Ba3SrMg4 in #123, neutral vacancy on the Mg sublattice (VMg) (14-fold site), 32-atom supercell
functional: r2SCAN
mean outward shift of the defect site's first shell of neighbours: 0.021 Å
largest shift of a host atom: 0.210 Å

MgZr6Sn in #187, neutral vacancy on the Zr sublattice (VZr) (site 1 of 2), 24-atom supercell
functional: r2SCAN
mean outward shift of the defect site's first shell of neighbours: -0.029 Å
largest shift of a host atom: 0.133 Å

PdAl4Si in #141, neutral vacancy on the Al sublattice (VAl), 48-atom supercell
functional: r2SCAN
mean outward shift of the defect site's first shell of neighbours: -0.034 Å
largest shift of a host atom: 0.217 Å

Y3Fe2Ge7 in #10, neutral vacancy on the Fe sublattice (VFe), 24-atom supercell
functional: r2SCAN
mean outward shift of the defect site's first shell of neighbours: -0.212 Å
largest shift of a host atom: 0.272 Å

Sc3Ir2NiSn3 in #157, neutral vacancy on the Sn sublattice (VSn), 27-atom supercell
functional: r2SCAN
mean outward shift of the defect site's first shell of neighbours: 0.069 Å
largest shift of a host atom: 0.126 Å

SrAu4Sb in #216, neutral Sr antisite on the Sb site (SrSb), 24-atom supercell
functional: r2SCAN
mean outward shift of the defect site's first shell of neighbours: -0.011 Å
largest shift of a host atom: 0.108 Å

HgZn5S6 in #156, neutral vacancy on the Zn sublattice (VZn) (site 1 of 5), 36-atom supercell
functional: r2SCAN
mean outward shift of the defect site's first shell of neighbours: -0.012 Å
largest shift of a host atom: 0.092 Å

Mg3Al2GeO8 in #8, neutral Al antisite on the Mg site (AlMg) (site 3 of 3), 28-atom supercell
functional: r2SCAN
mean outward shift of the defect site's first shell of neighbours: -0.136 Å
largest shift of a host atom: 0.277 Å

BaCu2GaSe4 in #121, neutral Ga antisite on the Se site (GaSe), 32-atom supercell
functional: r2SCAN
mean outward shift of the defect site's first shell of neighbours: 0.074 Å
largest shift of a host atom: 0.268 Å

Cu2FeSiSe4 in #42, neutral vacancy on the Se sublattice (VSe) (site 1 of 2), 32-atom supercell
functional: PBEsol
mean outward shift of the defect site's first shell of neighbours: -0.676 Å
largest shift of a host atom: 1.008 Å

YSc5InN7 in #8, neutral Y antisite on the Sc site (YSc) (site 3 of 5), 28-atom supercell
functional: r2SCAN
mean outward shift of the defect site's first shell of neighbours: 0.072 Å
largest shift of a host atom: 0.097 Å

La2Pd4Ge3Si in #115, neutral vacancy on the La sublattice (VLa), 30-atom supercell
functional: r2SCAN
mean outward shift of the defect site's first shell of neighbours: -0.017 Å
largest shift of a host atom: 0.114 Å